Simulation summary

According to PBEsol0, InGaAlN3 in P3m1 has a theoretical max. energy gap near E$_{F}$ of 2.641 eV and a theoretical electronic gap between occupied and empty levels of 2.641 eV.
At the PBEsol level, ZrTi2N3 in C2/m shows a formation energy of -1.9 eV atom⁻¹.
According to PBE, AlBa$_{2}$Sb in Amm2, no. 38 has a unit-cell parameter a of 4.573 angstrom, a b of 5.246 angstrom and a unit-cell edge length c of 12.64 angstrom.
According to PET-OMat-S (machine-learned potential), a Zn-on-In substitution (Zn$_\text{In}$) in Al$_{2}$Ga$_{3}$InN$_{6}$ in P$\bar{4}$m2, no. 115 (1 out of 4) has an energy of substitution of 0.3 eV.
At the HSE06 level, the (11$\bar{2}$0) surface plane of Al$_{5}$PAs$_{4}$ in R3m, no. 160 (slab thickness = 6.0 Å) shows an E$_{vac}$ − E$_{VBM}$ of 5.9 eV.
At the rVV10 level, a free-standing 2D crystal of GePtS$_{2}$Se$_{2}$ in P2/m, no. 10 (1 ML) shows an E$_{vac}$ − E$_{VBM}$ of 6.1 eV.
At the PBE+D3(BJ) level, a free-standing 2D crystal of indium monotelluride in P$\bar{6}$m2, no. 187 (2 layers thick) shows an average distance from each atom to its closest neighbor of 2.824 angstrom, a thickness t measured between outermost atomic centres of 14.30 angstrom and a mean interlayer d-spacing of 8.699 angstrom.
According to PBEsol, a (100) thin film of In$_{2}$Hg (roughly 9 Å in thickness, outermost Hg sites occupied by Zn) has a work function of 4.1 eV.
According to MACE-MPA-0+D3(BJ) (machine-learned potential), In$_{2}$LuGaO$_{6}$ in R3, no. 146 has a formation energy of -2.4 eV atom⁻¹.
According to PBE+D3(BJ), a free-standing 2D crystal of cadmium chloride in R$\bar{3}$m, no. 166 (1 ML) has an E$_{vac}$ − E$_{VBM}$ of 8.0 eV.
At the LDA level, yttrium niobate in P2/c, no. 13 shows an electron effective mass m* of 1.87 m_e.
According to PET-OMat-S (machine-learned potential), SnIn$_{3}$Cu$_{4}$ in Pmm2, no. 25 has a formation energy of 0.0 eV atom⁻¹.
At the MACE-MPA-0 (machine-learned potential) level, Nb$_{3}$B$_{2}$ in P4/mbm, no. 127 shows a mean atomic volume of 13 Å³ per atom.
At the LDA level, a free-standing 2D crystal of magnesium alanate in P$\bar{3}$m1, no. 164 (2 layers thick) shows an electron affinity (EA) of 3.5 eV.
At the revPBE level, a two-dimensional (2D) nanosheet of Sb4SeSTe4 (remark: doubtful: it includes the strain energy of another functional's geometry) shows a mixing energy relative to isostructural Sb$_{2}$SeTe$_{2}$ and Sb$_{2}$STe$_{2}$ sheets of -0.791 meV atom⁻¹.
According to MS2, a free-standing 2D crystal of CdCl2-type cobalt chloride in R$\bar{3}$m, no. 166 (1 ML) has a magnetic moment of 1.0 Bohr magnetons per atom.
At the PBE+D3(BJ) level, a sheet of HfTe3 in P21/m (1 layer) shows an average DOS within approximately ±0.2 eV of the Fermi level of 0.336 states/eV per atom.
At the vdW-DF-C09 level, a (110) thin film of boron phosphide (roughly 11 Å in thickness, outermost P sites occupied by As) shows an E$_{vac}$ − E$_{VBM}$ of 5.3 eV.
At the revPBE+SOC level, Tl in P63/mmc shows an average DOS within approximately ±0.2 eV of the Fermi level of 0.379 states/eV per atom and an average v$_{F}$ of 12.02 10⁵ m/s.
At the PBEsol level, V2CoNiSi2 in R3m shows a unit-cell parameter a of 3.811 angstrom and a unit-cell edge length c of 18.67 angstrom.
At the PBE level, a neutral P vacancy in wurtzite GaP in P63mc (under -1.5% of biaxial strain in the (0001) plane, 36-atom cell) shows a mean radial displacement of the defect's first coordination shell (positive outward) of -0.136 angstrom and a maximum host-atom displacement of 0.382 angstrom.
According to r2SCAN+D3(BJ), a free-standing 2D crystal of TiZr$_{2}$HfSe$_{8}$ in P2/m, no. 10 (1 ML) has an E$_{vac}$ − E$_{VBM}$ of 5.8 eV.
At the PBEsol level, a F-on-O substitution (F$_\text{O}$) in cubic silver oxide (1 out of 8) shows a unit-cell parameter a of 4.752 angstrom, a ⟨d$_{NN}$⟩ (dopant site, 4-fold coordination) of 2.198 angstrom and a ΔV$_{atom}$/V$_{atom}$ of 3.124 %.
At the EAM (force field) level, CoCu in R-3m shows a compression modulus of 140 GPa.